DFT results

Within r2SCAN, Ni$_{2}$ZnAs (nickel zinc arsenide) (space group P2$_{1}$/c) is found to have an ε$_{2}$ at 3 eV excluding the intraband (Drude) term of 15 and an ε$_{2}$ at 5 eV excluding the intraband (Drude) term of 9.7.